Computed values

alpha-nickel(II) sulfide (P6₃/mmc) was studied in optB86b-vdW, where its elastic constant C33 equals 220 GPa, its elastic constant C44 equals 9.3 GPa and its elastic constant C66 equals 19.3 GPa.
When Eu3Fe5O12 (Ia-3d) is measured, the C44 is 76.2 GPa (garnet). europium iron garnet (Eu₃Fe₅O₁₂) was studied in HSE06+D3, where its elastic constant C33 equals 279 GPa, its elastic constant C44 equals 76.2 GPa and its elastic constant C66 equals 76.2 GPa.